DFT results

HfMn4In in F-43m, Ti_Hf, 1 out of 4 by r²SCAN+rVV10 (remark: doubtful) => substitutional energy 0.13 eV
orthorhombic SiSe2 in Ibam, Mn substituting for Si, 1 in 12 by r²SCAN+rVV10 (remark: doubtful: it includes the strain energy of another functional's geometry) => substitutional energy 0.63 eV
HfZrBi in Pnma, Mg_Bi, 1 out of 8 by MS-B86bl (remark: doubtful: it includes the strain energy of another functional's geometry) => substitutional energy 1.91 eV
Pd2Si in P31m, Ca_Pd (4-fold site), 1 out of 18 by r²SCAN-L (remark: doubtful: it includes the strain energy of another functional's geometry) => substitutional energy 1.46 eV
cubic V3Si, Be_Si, 1 out of 8 by rev-vdW-DF2 (remark: doubtful: it includes the strain energy of another functional's geometry) => substitutional energy 2.12 eV
stannite Cu2HgSiTe4 in I-42m, Bi substituting for Hg, 1 in 5 by r²SCAN+D3(BJ) (remark: doubtful: it includes the strain energy of another functional's geometry) => substitutional energy 1.23 eV
Ca5Au2 in P-1, Sr_Ca (3-fold site), 1 out of 20 by r²SCAN+SOC (remark: doubtful: it includes the strain energy of another functional's geometry) => substitutional energy 0.15 eV
Heusler NbRu2Al, vanadium-on-Nb substitution, 1 out of 8 by MACE-MPA-0 (machine-learned potential) => substitutional energy 0.11 eV
SrCa2As2 in P-3m1, Bi_Ca, 1 out of 12 by PET-OMat-S (machine-learned potential) => substitutional energy 2.26 eV
Sn2TiO4 in P42/mbc, Pd_Sn, 1 out of 8 by MS1 (remark: doubtful: it includes the strain energy of another functional's geometry) => substitutional energy 2.13 eV
IrGe4 in P3121, Cd_Ge (site 2 of 3), 1 out of 24 by rev-vdW-DF2 (remark: doubtful: it includes the strain energy of another functional's geometry) => substitutional energy 0.84 eV
Zn3SbI3 in Pm, Ge_Sb, 1 out of 4 by PET-MAD-S 1.6 (machine-learned potential) => substitutional energy 1.12 eV
SrAl2Te4 in P4/nbm, Pb_Al (site 2 of 2), 1 out of 8 by MS-B86bl => substitutional energy 1.37 eV
pyrite-type PdN2 in Pa-3, As_Pd, 1 out of 16 by AM05 (remark: doubtful: it includes the strain energy of another functional's geometry) => substitutional energy 1.18 eV
TiIr2Al in I4/mmm, Ru_Ir, 1 out of 16 by PBEsol => substitutional energy 0.32 eV
LaNi2Al3 in P6/mmm, Sr_La, 1 out of 9 by HSE06 => substitutional energy 1.46 eV
Fr2Pd3Te4 in Fmmm, Ba_Fr, 1 out of 8 by HSE06 (remark: doubtful: it includes the strain energy of another functional's geometry) => substitutional energy -0.22 eV
Ca3Al2O6 in I4/mmm, S_O (next to 1 Al), 1 out of 30 by PBEsol => substitutional energy 3.21 eV
Au5CuBi in P4/mmm, Ag_Cu, 1 out of 4 by vdW-DF2 (remark: doubtful: it includes the strain energy of another functional's geometry) => substitutional energy -0.11 eV
Ga5Al3As7Sb in Pm, Sn substituting for Al (site 1 of 3), 1 in 6 by PBEsol+D3(BJ) (remark: doubtful: it includes the strain energy of another functional's geometry) => substitutional energy 1.28 eV
MgNi2O4 in Cmcm, Co substituting for Ni, 1 in 12 by r²SCAN+rVV10 (remark: doubtful: it includes the strain energy of another functional's geometry) => substitutional energy -0.65 eV
In6P2As3Sb in P-4m2, Te_Sb, 1 out of 4 by HSE06 => substitutional energy 0.25 eV
bixbyite Y2O3, Ru_Y (site 1 of 2), 1 out of 16 by optB88-vdW (remark: doubtful: it includes the strain energy of another functional's geometry) => substitutional energy 8.53 eV
Bi2Sb4STe8 in P1, As_Bi (next to 2 S and 4 Te), 1 out of 4 by r²SCAN+D4 => substitutional energy 0.77 eV
Zr5Pb3 in P63/mcm, Mg_Pb, 1 out of 12 by r2SCAN => substitutional energy 1.34 eV
Ti10Ga3As3 in P-62m, vanadium-on-Ti substitution (next to 2 As, 3 Ga and 10 Ti), 1 out of 20 by SevenNet-l3i5 (machine-learned potential) => substitutional energy 0.70 eV
LuIr3B2 in P6/mmm, Sc substituting for Lu, 1 in 6 by r²SCAN+SOC => substitutional energy 0.30 eV
In2GaAl5As8 in Pm, Zn_Al (site 5 of 5), 1 out of 10 by PET-OMAD-S (machine-learned potential) => substitutional energy 0.85 eV
Pt7Pd in Fm-3m, Al_Pt (next to 12 Pt), 1 out of 28 by PBEsol => substitutional energy -2.81 eV
Li2HgSnTe4 in I-42m, Sb_Sn, 1 out of 4 by MACE-MPA-0+D3(BJ) (machine-learned potential) => substitutional energy 0.92 eV
Cu2HgSnS4 in I-42m, Au_Hg, 1 out of 4 by vdW-DF3-opt2 (remark: doubtful: it includes the strain energy of another functional's geometry) => substitutional energy 0.57 eV
A15 V3Pd, Au_Pd, 1 out of 8 by PBEsol => substitutional energy 0.31 eV